DFT results

monoclinic CaCrO(PO4) in C2/c | r2SCAN+U | density of states effective mass for electrons 15 m_0 | Nc at 300 K 1.5e+21 per cm³ | energy offset of the next same-spin conduction band 0.00 eV | mh 3.4 m_0 | hole density-of-states effective mass 11 m_0 | VB effective density of states at 300 K 8.7e+20 per cm³